Computed values

Compound & Space group & Method & Theoretical smallest direct gap [eV] & Bandgap calculated with spin–orbit coupling (SOC) [eV] & ρ [g/cc] & Decomposition energy ΔE$_d$ (compound minus competing phases) [meV atom⁻¹] \\
\hline
monoclinic Cd$_7$S$_7$HCl & No. 11 & HSE06+D3 & 2.42 & 2.41 & 4.58 & 18 \\